At the HISS level, hydrogen interstitial close to the amorphous Al2O3/amorphous SiO2 interface (on the a-Al2O3 side, 4.9 Å from interface 2, bonds: 1 O at charge +1, 2 Al at charge -1) (remark: one site in one model; shallow levels aren't counted; includes a wider rearrangement of the stack) shows a stable charge state q at E_F = E_V (amorphous Al2O3) of 1 e and a q(E_F = E_CBM), a-Al2O3 of -1 e.